Dy2O3 (Ia-3), substitutional Ce impurity at the Dy site (Ce_Dy), on the 8a site with 6 O neighbours at a mean 2.28 Å by DD-RSH-CAM -> r_min(Ce–O), charge state q = +1 2.23 angstrom, off-center distance of the Ce dopant, charge state +1 0.00 angstrom, r_min(Ce–O), charge state q = 0 2.35 angstrom, off-center distance of the Ce dopant, charge state 0 0.00 angstrom, r_min(Ce–O), charge state q = -1 2.35 angstrom, off-center distance of the Ce dopant, charge state -1 0.14 angstrom